Computed values

## cubic cadmium telluride, Na–vacancy defect pair (Na_Cd–V_Cd), charge -1, atom: Te with 1 Te at 2.79 Å, 2 Cd at 2.91 Å and 1 Na at 3.08 Å, 2.4 Å from the defect
r2SCAN meta-GGA results
net Bader charge on Te in the ground state: -0.39 e
Bader charge difference Δq of Te (defective minus pristine crystal): 0.22 e

## SiO2(101) (α-cristobalite, single SiOH: 4.9 nm⁻²), Te atom (in C3H9ClSbSiTe; bonded to Si and Sb) of the adsorbed product of the step O-SbCl2* + Te(SiMe3)2 → O-SbCl(Te(SiMe3))* + SiMe3Cl (earlier: SbCl3 binds at O-H and loses Cl as HCl), surface coverage 0.61 nm⁻²
r2SCAN on r2SCAN+rVV10 geometries results
remark: the product may have lower forms
Te Bader charge (ground state): -0.70 e